Computed values

Within r²SCAN, tetragonal Pb2SnTiO6 (space group #99) (+2% biaxial strain in the (001) plane, other dimensions held) is found to have a strain energy of 10.81 meV atom⁻¹ and an average in-plane normal stress (+ tensile, − compressive) of 6.253 GPa. Within PBEsol, monoclinic In2GaAl3N6 (space group #8) (-0.8% uniaxial strain along [010]) is found to have a strain energy of 0.624 meV atom⁻¹ and a uniaxial tensile stress (negative in compression) of -1.957 GPa. cubic Sn3Bi2 (space group #224) (+1.5% uniaxial strain along [111]) was studied in MACE-MPA-0 (machine-learned potential), where its strain energy equals -0.057 meV atom⁻¹ and its uniaxial tensile stress (negative in compression) equals -0.036 GPa. tetragonal YInN2 (space group #129) (+0.75% biaxial strain in the (001) plane) was studied in MACE-MPA-0+D3(BJ) (machine-learned potential), where its strain energy equals 1.414 meV atom⁻¹ and its average in-plane normal stress (+ tensile, − compressive) equals 2.165 GPa. tetragonal ordered Al0.75In0.25 (space group #139) (+2% biaxial strain in the (001) plane) was studied in RPBE (remark: doubtful: the k-mesh, or the interpolation on it, may be too coarse), where its strain energy equals 2.221 meV atom⁻¹ and its average in-plane normal stress (+ tensile, − compressive) equals 1.057 GPa. tetragonal FeCo3Ni3Ge (space group #99) (-1.2% uniaxial strain along [100]) was studied in PET-OMat-S (machine-learned potential), where its strain energy equals 0.618 meV atom⁻¹ and its uniaxial tensile stress (negative in compression) equals -1.464 GPa. trigonal ordered HgS0.25Se0.75 (space group #156) (+2.4% biaxial strain in the (0001) plane) was studied in PBEsol, where its strain energy equals 8.413 meV atom⁻¹ and its average in-plane normal stress (+ tensile, − compressive) equals 1.993 GPa. Within LDA, B1 CsF (+4.5% biaxial strain in the (001) plane) is found to have a strain energy of 18.57 meV atom⁻¹ and an average in-plane normal stress (+ tensile, − compressive) of 2.408 GPa. Within PBEsol, orthorhombic In2Ga3AlSb6 (space group #25) (-2.4% biaxial strain in the (100) plane) (remark: doubtful) is found to have a strain energy of 10.05 meV atom⁻¹. Within PBE, monoclinic CaHfTa2O8 (space group #3) (-0.8% uniaxial strain along [001]) is found to have a strain energy of 0.512 meV atom⁻¹ and a uniaxial tensile stress (negative in compression) of -1.503 GPa. hexagonal Nb5N6 (space group #193) (-1% biaxial strain in the (11-20) plane) was studied in PBEsol, where its strain energy equals 4.229 meV atom⁻¹ and its average in-plane normal stress (+ tensile, − compressive) equals -6.064 GPa. Na2H3CO4F (space group P21/m) (-1% biaxial strain in the (010) plane) was studied in PBEsol, where its strain energy equals 0.817 meV atom⁻¹ and its average in-plane normal stress (+ tensile, − compressive) equals -1.071 GPa.